Simulation summary

Q: What does DFT (PBE) give for wurtzite CdS (space group P63mc)?
A: The frequency of the lowest Γ-point optical mode (negative values denote imaginary frequencies) is 43.06 cm-1.

Q: What does DFT (PBEsol) give for TaAgCo2 (space group P4/mmm)?
A: The frequency of the lowest Γ-point optical mode (negative values denote imaginary frequencies) is 102.8 cm-1.

Q: What does MACE-MPA-0+D3(BJ) (machine-learned potential) give for GdScO3 (space group P3m1)?
A: The frequency of the lowest Γ-point optical mode (negative values denote imaginary frequencies) is 140.2 cm-1.

Task: estimate the EAM (force field) result for MgCu2 (space group Fd-3m).
Answer: frequency of the lowest Γ-point optical mode (negative values denote imaginary frequencies) 81.47 cm-1

Task: estimate the MACE-MPA-0 (machine-learned potential) result for Al4P2BiSb (space group Pmm2) (uniaxially strained by +2.4% along [010], zero transverse strain).
Answer: frequency of the lowest Γ-point optical mode (negative values denote imaginary frequencies) 56.97 cm-1

Task: estimate the DFT (PBEsol) result for a 2D form of BiCl3.
Answer: frequency of the lowest Γ-point optical mode (negative values denote imaginary frequencies) 37.12 cm-1

Q: What does PET-OMat-S+D3(BJ) (machine-learned potential) give for ordered Ge1.5Si1.5N4 (space group R3)?
A: The frequency of the lowest Γ-point optical mode (negative values denote imaginary frequencies) is 167.5 cm-1.

Q: What does SevenNet-l3i5 (machine-learned potential) give for Sc6GaTe2 (space group P-62m)?
A: The frequency of the lowest Γ-point optical mode (negative values denote imaginary frequencies) is 60.29 cm-1.

Task: estimate the DFT (PBEsol) result for NbGa2 (space group P6/mmm).
Answer: frequency of the lowest Γ-point optical mode (negative values denote imaginary frequencies) 82.54 cm-1

Task: estimate the EAM (force field) result for W5Mo2 (space group Fmmm).
Answer: frequency of the lowest Γ-point optical mode (negative values denote imaginary frequencies) 59.12 cm-1

Task: estimate the PBE+D3 result for LiBaBi (space group P-62m).
Answer: frequency of the lowest Γ-point optical mode (negative values denote imaginary frequencies) 44.78 cm-1

Task: estimate the MACE-MPA-0 (machine-learned potential) result for ordered Ga0.2Sc0.6Al0.2N (space group R3m).
Answer: frequency of the lowest Γ-point optical mode (negative values denote imaginary frequencies) 95.52 cm-1